At the r²SCAN+rVV10 level, the reaction Ru(EtCp)(dmpd) → C14H19Ru* + H* (by C-H scission; Ru(EtCp)(dmpd) = (2,4-dimethylpentadienyl)(ethylcyclopentadienyl)ruthenium) at a full inhibitor layer of butanethiol (bound by BuSH → C4H9S* + ½ H2; 5.7 per nm²), less one molecule per cell, on clean Ru(0001) (in-plane cell area 1.57 nm²) shows a Bader charge of the reacting Ru atom at the transition state of 0.14 e, a Bader charge of the reacting C atom at the transition state of -0.17 e and a Bader charge of the reacting H atom at the transition state of -0.08 e.